Within r²SCAN+rVV10, Fe7Ni [Fm-3m, no. 225] (remark: not the ground state) is found to have a net spin moment of 2.5 Bohr magnetons per atom. Within B3LYP, MgCdHg2Se4 [Pmm2, no. 25] is found to have a theoretical minimum direct energy gap of 1.313 eV.